Simulation summary

When an O atom (neighbours Ga at 1.88 Å (which has 3 O), In at 2.05 Å (5 O), In at 2.18 Å (6 O); 2.96 Å from the defect) at an O vacancy (charge 0; the missing O was bonded to 1 In, 1 Ga and 1 Zn; nearest metals Ga at 1.4 Å, Zn at 1.6 Å, In at 2.1 Å, Zn at 3.3 Å and Zn at 3.4 Å) in amorphous In-Ga-Zn oxide (In:Ga:Zn = 5:1:3) is calculated with LAK on r2SCAN geometries (remark: such values missed their lab check; a learned potential made the glass), the ¹⁷O quadrupolar coupling constant C_Q is 4.62 MHz and the ηQ is 0.48.
We ran DFT (r2SCAN) on an O atom (bonded to 3 In and 1 Ga; 3.88 Å from the defect) at interstitial H (charge -1; as H on metal; nearest metals Zn at 1.6 Å, In at 2.0 Å, Zn at 2.4 Å, Zn at 2.6 Å and Zn at 3.2 Å) in amorphous In-Ga-Zn oxide (In:Ga:Zn = 5:1:6) (remark: such values missed their lab check; a learned potential made the glass; usually not the lowest form at this charge; includes a lasting rearrangement of the glass) and found that its ¹⁷O quadrupolar coupling constant C_Q is 1.97 MHz and its ηQ is 0.88.